Q: What does rVV10 give for monoclinic ordered Hf0.75Ti0.25Br2.5I0.5 (space group Cm, #8) (remark: doubtful)?
A: The mixing energy relative to Ti2Br5I and Hf2Br5I in the Amm2 structure is -24.20 meV per atom.